Simulation summary

Crystal  Space group  Case  Functional  Remark  Result
cesium silver gallium chloride (Cs2AgGaCl6)  No. 164  -  DFT (PBE)  doubtful  hole effective mass (harmonic mean over directions) 4.849 m_0
ordered Hg0.125Zn0.875Te  No. 6  +1.5% biaxial strain in the (010) plane  r2SCAN meta-GGA  -  hole effective mass (harmonic mean over directions) 0.228 m_0; strain energy 3.667 meV per atom; avg. in-plane stress (+ = tension) 1.348 GPa
ordered Hf0.25Zr0.75O2  No. 115  -0.8% biaxial strain in the (001) plane  PBEsol+SOC  doubtful  hole effective mass (harmonic mean over directions) 1.211 m_0
ordered InSe0.75S0.25  No. 187  -  PBE+D3(BJ)  -  hole effective mass (harmonic mean over directions) 0.131 m_0; E_rel (reference: P3m1 ordering, 17% unlike pairs) -0.068 meV per atom
Cu2PbZrS4  Pm  -  DFT (PBEsol)  doubtful: the gap is so narrow that the bands may be inverted  hole effective mass (harmonic mean over directions) 0.600 m_0
ordered In0.5Ga0.5P  No. 156  -2.25% biaxial strain in the (10-10) plane  DFT (PBE)  -  hole effective mass (harmonic mean over directions) 0.182 m_0; strain energy 10.83 meV per atom; avg. in-plane stress (+ = tension) -3.279 GPa
ordered W0.25Mo0.75O3  No. 6  +1% biaxial strain in the (001) plane  rVV10  -  hole effective mass (harmonic mean over directions) 1.843 m_0; strain energy 1.867 meV per atom; avg. in-plane stress (+ = tension) 2.246 GPa
ordered NaTa0.5Nb0.5O3  No. 148  -2% uniaxial strain along [0001]  r2SCAN+rVV10  doubtful  hole effective mass (harmonic mean over directions) 3.522 m_0